Calculated properties

NaTiNBr (space group R3m, rhombohedral), +3% equibiaxial strain in (0001), other strain components zero
functional: GGA-PBEsol
average v_F: 1.493 10⁵ m/s
maximum atom-resolved spin moment: 0.697 μ_B
E_strain: 17.91 meV per atom
avg. in-plane stress (+ = tension): 6.143 GPa

ScNb3 (space group P2/m)
functional: MACE-MPA-0 (machine-learned potential)
ΔH_f: 0.1 eV per atom

TaWMoN3 (space group R3, rhombohedral)
functional: GGA-PBE
unit-cell parameter a: 5.030 Å
unit-cell edge length c: 8.612 Å
density: 13.28 g/cc
mean nearest-neighbour distance: 2.198 Å
shortest N–neighbor distance in the first coordination shell: 2.195 Å
distance from nitrogen to the furthest atom in its first coordination sphere: 2.216 Å

Hg3PAs (space group P-6m2, hexagonal)
functional: GGA-PBEsol
volume: 26 Å³ per atom

AgBiF4 (space group R-3m, rhombohedral)
functional: DFT-LDA
ΔH_f: -2.1 eV per atom

KBiTi2O6 (space group I-42m, tetragonal)
functional: r2SCAN meta-GGA
remark: doubtful
ΔH_f: -2.6 eV per atom

ordered Sn0.5Si0.5C (space group I-42d, tetragonal)
functional: MS2
calculated smallest direct gap: 1.475 eV

Ta2PSbS2 (space group Cm, monoclinic)
functional: PET-OMAD-S (machine-learned potential)
isotropic shear modulus μ (Hill approximation): 52.91 GPa
Hill-averaged Young's modulus: 132.7 GPa
Voigt-Reuss-Hill Poisson ratio ν_VRH: 0.254
speed of sound (longitudinal, polycrystalline): 4.320 km/s
shear sound speed (polycrystalline): 2.481 km/s
Debye temperature derived from elastic moduli: 309.5 K

γ′-Fe3PdN
functional: SevenNet-0 (machine-learned potential)
volume: 12 Å³ per atom

Pt2Pd2GeSi3 (space group Pm)
functional: r2SCAN meta-GGA
unit-cell parameter a: 5.626 Å
b: 3.583 Å
unit-cell edge length c: 6.066 Å
density: 10.32 g/cc
mean nearest-neighbour distance: 2.435 Å
angle β between the conventional lattice vectors a and c: 90.31 °

Na3H6TaO7 (space group R3, rhombohedral), biaxial ε_∥ = +1.6%, (0001) plane
functional: GGA-PBE
perpendicular strain ε_⊥ along the (0001) normal: -0.697 %

GaTe, sheet
functional: GGA-PBE
calculated energy band gap: 1.4 eV